Simulation summary

With HSE12, we obtain for a (110)-oriented Zn₄FeSc₅ surface (P4/mmm, tetragonal) (thickness t = 6.8 Å) a calculated bandgap of 0.00 eV. Calculations on a (001)-oriented GaLiSi₂O₆ clinopyroxene surface (C2/c, monoclinic) (thickness t = 7.4 Å) with HISS yield a calculated bandgap of 4.94 eV. Calculations on Zn₄Ag₄Ba (I4/m, tetragonal) with r²SCAN yield a calculated bandgap of 0.00 eV. Calculations on HfTl₂Br₂I₄ (C2/m, monoclinic) with HSE yield a calculated bandgap of 3.09 eV. Calculations on the (100) surface of Hg3SeTe2 (I-4m2) (6.8 Å film) with PBEsol+D3 yield a calculated bandgap of 0.75 eV. Calculations on a (101̄0)-oriented Mg₂K₂Si₂O₇ surface (P3̄1m, trigonal) (thickness t = 4.4 Å) with sX-LDA yield a calculated bandgap of 4.17 eV. Calculations on the (100) surface of Sc6CN2 (C2/m) (13.7 Å film) with r²SCAN yield a calculated bandgap of 0.00 eV. With GGA-PBEsol, we obtain for a (110) thin film of Zn₂HfSc (approximately 9 Å thick) a calculated bandgap of 0.00 eV. Calculations on HfCuMgO₄ (Imma, orthorhombic) with GGA-PBEsol yield a calculated bandgap of 0.00 eV. With HSE, we obtain for a (101)-oriented Zn₂Hf₃ surface (P4/mmm, tetragonal) (thickness t = 12.7 Å) a calculated bandgap of 0.00 eV. Calculations on a (101̄0)-oriented CuPt₂SrSi₂ surface (P3̄m1, trigonal) (thickness t = 10.8 Å) with HSEsol yield a calculated bandgap of 0.00 eV. Calculations on a (112̄0)-oriented RhTaBaO₆ surface (P312, trigonal) (thickness t = 7.9 Å) with HSE yield a calculated bandgap of 1.43 eV. Calculations on a (100)-oriented Au₃Pt surface (I4/mmm, tetragonal) (thickness t = 6.2 Å) with GGA-PBEsol yield a calculated bandgap of 0.00 eV. With HSE12s, we obtain for the (10-11) surface of Ce2N2Se (P-3m1) (15.1 Å film) a calculated bandgap of 1.50 eV. With HSE, we obtain for a (001)-oriented CrW₂ surface (I4/mmm, tetragonal) (thickness t = 13.7 Å) a calculated bandgap of 0.00 eV. Calculations on ordered SrPt₄Sb₀.₅P₅.₅ (P1, triclinic) with HSE yield a calculated bandgap of 0.59 eV. Calculations on a (100)-oriented SnInAu₂Ba surface (I4̄m2, tetragonal) (thickness t = 6.9 Å) with r²SCAN yield a calculated bandgap of 0.00 eV. Calculations on a (100)-oriented GaAgLa₆ surface (I4/mmm, tetragonal) (thickness t = 5.3 Å) with r²SCAN yield a calculated bandgap of 0.00 eV. With HSE06@PBE, we obtain for a (001)-oriented alpha-caesium perrhenate surface (thickness t = 11.0 Å) a calculated bandgap of 5.88 eV. With HSE, we obtain for the (11-20) surface of TiVMo2N4 (P3m1) (5.6 Å film) a calculated bandgap of 0.00 eV. With HSE, we obtain for a (100)-oriented ferrous selenate surface (Pmn2₁, orthorhombic) (thickness t = 11.9 Å) (remark: not the ground state) a calculated bandgap of 3.00 eV. With HSE, we obtain for NiPd₅ (P4/mmm, tetragonal) a calculated bandgap of 0.00 eV. With HSEsol, we obtain for ordered Ta₂.₅Nb₁.₅N₃ (C2/m, monoclinic) a calculated bandgap of 0.00 eV. Calculations on a (112̄0) thin film of Bi₂AuAs (≈10-Å-thick layer with the outermost Au substituted by Ni, indices in the ordered crystal's lattice basis) with HSE yield a calculated bandgap of 0.00 eV.